Calculated properties

| Compound | System | Theory | Remark | Lattice constant (fixed at the lone layer's) [Å] | Change in the electrostatic potential step (vacuum above minus below) [mV] | Switchable 2D polarization (half the magnitude of the change in the vertical dipole per area) [pC/m] | Sliding barrier [meV per unit cell] | Sliding barrier per area [meV/Å²] | Peak interlayer shear stress [MPa] |
|---|---|---|---|---|---|---|---|---|---|
| two-layer MoSSe stack with atomic planes S, Mo, Se, Se, Mo, S from bottom to top, under interlayer sliding from AbA BcB into AbA CaC stacking | under a normal load of 1 GPa, stacking sequence read from the bottom, uppercase = anion | DFT-LDA | not checked against measurements | 3.182 | 128.4 | 0.569 | 24.96 | 2.847 | 789 |